Simulation summary

## pristine Cu(111) against AlN(0001) whose top-layer Al atoms carry NH2 (75%) or NH3 (25%), initial uptake of HfCl4 after the inhibitor acetylacetone (enol) (100 Pa; a layer with a one-molecule gap in each cell wherever it stays), partial pressure of the precursor: 10 Pa
transition-state theory on r2SCAN+rVV10 (no better than guessing on published processes) results
remark: this method missed its lab check on sticking probabilities; first steps on ideal surfaces, not a film's selectivity; this approach missed its lab check on selectivity; uptake on Cu(111) may be too high
log10 of the uptake rate on Cu(111) over that on AlN (150 °C): 0.0
log10 of the uptake rate on Cu(111) over that on AlN (250 °C): 0.0
log10 of the uptake rate on Cu(111) over that on AlN (350 °C): 0.2